First-principles data

According to PBEsol, Co₂Cu₇Sn₃ intermetallic [Imm2] has a magnetic moment of 0.0 μB per atom.